First-principles data

r²SCAN run on ordered Cd₀.₂₅Zn₀.₇₅Se₀.₂₅S₀.₂₅Te₀.₅ in P3m1, (1,1) superlattice finished: enthalpy of formation = -0.6 eV/atom
GGA-PBE run on ordered Cd₀.₅Hg₀.₅Se₀.₂₅S₀.₂₅Te₀.₅ in Pmm2, (1,1) superlattice (remark: doubtful: it includes the strain energy of another functional's geometry) finished: enthalpy of formation = -0.3 eV/atom
GGA-PBE run on antifluorite Na₂O (remark: doubtful: it includes the strain energy of another functional's geometry) finished: enthalpy of formation = -1.2 eV/atom; vs observed: formation enthalpy -99 kcal/mol (298 K)
GGA-PBEsol run on In₂Ga₄AsPSb₄ in P3m1, (1,1) superlattice finished: enthalpy of formation = -0.1 eV/atom